Task: estimate the r2SCAN result for an In atom (bonded to 6 O; to 5 O without the defect; 2.60 Å from the defect) at interstitial H (charge +1; as a hydroxyl; nearest metals Ga at 2.4 Å, In at 2.6 Å, Zn at 2.7 Å, Ga at 2.9 Å and Zn at 3.4 Å) in InGaZnO4 (amorphous, low density, 5.24 g/cm³) (remark: such values missed their lab check, which had only other elements; a learned potential made the glass; the sign means little, as η is near 1).
Answer: C_Q (e²qQ/h) of ¹¹⁵In 244 MHz and quadrupolar asymmetry 0.98

Q: What does r2SCAN+rVV10//rev-vdW-DF2 give for RuCl4 adsorbed on Ru(0001) precovered with 7.9 NH per nm² (1.02 nm² cell) (remark: the same calculation in rev-vdW-DF2 missed its lab check on clean surfaces; may be bound too weakly, as this method favours another spin)?
A: The adsorption energy E_ads (negative = bound) is -5.42 eV.

Q: What does HSE06//r2SCAN+rVV10 give for the removal of one surface atom as AlF3(g) on rearranged OH-terminated amorphous Al2O3 after adsorption of 3.6 HF/nm² (1.11 nm² slab cell) (remark: not checked against measurements; a rebuilt layer, which a real surface needn't reach; an upper bound; one patch of a glass that a learned potential made)?
A: The E_rem, lowest value among the sites found, any ligands sourced from the surface is 3.90 eV.

Q: What does dielectric-dependent range-separated hybrid r2SCAN give for an adatom of Au on free-standing monolayer BiOCl (remark: the defect holds the carrier little better than the perfect sheet does; such values missed their lab check)?
A: The E(2+/+) - E_VBM is 0.47 eV, the E_CBM - E(2+/+) is 4.46 eV and the charge-state transition energy E(+2/+1) on the absolute vacuum scale is -8.34 eV.

Q: What does r2SCAN+rVV10//rev-vdW-DF2 give for the reaction Ti(Cp)* + H* → Ti* + CpH* on Si/Ti-terminated C54-TiSi2(131) (axes a < b < c) (remark: this method puts whole depositions too far uphill)?
A: The energy of reaction with all species adsorbed separately is 1.71 eV.

Q: What does PBEsol on rescaled r2SCAN geometries give for a freestanding (101) thin film (t = 0.44 nm) of Al3Zr (zirconium trialuminide) [I4/mmm] (D0₂₃ structure, symmetric Al-terminated slab of 9 layers, cut 0.49 Å above the next Al atomic plane, T = 300 K, transport direction [1-1-1]) (remark: not checked against measurements; the relaxation wasn't fully converged; functionals differ widely on its moments)?
A: The ballistic conductance per unit width at E − EF = -0.2 eV is 2.77 G₀/nm, the ballistic conductance per unit width at E − EF = -0.1 eV is 3.10 G₀/nm, the ballistic conductance per unit width at E − EF = +0.1 eV is 2.77 G₀/nm and the ballistic conductance per unit width at E − EF = +0.2 eV is 2.94 G₀/nm.

Task: estimate the r2SCAN result for a P–N defect pair (PSi–NO) in hafnon (hafnium(IV) silicate) (ground-state configuration in each charge state) (remark: not checked against measurements).
Answer: E(+/0) - E_VBM 0.93 eV, pressure coefficient of ε(+1/0) − EV -5 meV/GPa and rate of change with pressure of EC − ET for the (+1/0) level 30 meV/GPa

Task: estimate the transition-state theory with Eckart tunneling on r2SCAN-D4//ωB97X-D3(BJ) result for the gas-phase oxidative addition Ir(CH2CHCH2)(CO)2 + CH4 → IrH(CH2CHCH2)(CH3)(CO)2 (remark: the same calculation in ωB97M-V missed its lab check on rates; may be far slower at low pressure).
Answer: log10 of the bimolecular rate constant in cm³/(molecule·s) at 100 °C (high-pressure limit) -31.1, log10 of the bimolecular rate constant in cm³/(molecule·s) at 200 °C (high-pressure limit) -27.3, log10 of the bimolecular rate constant in cm³/(molecule·s) at 300 °C (high-pressure limit) -24.7 and log10 of the bimolecular rate constant in cm³/(molecule·s) at 400 °C (high-pressure limit) -22.9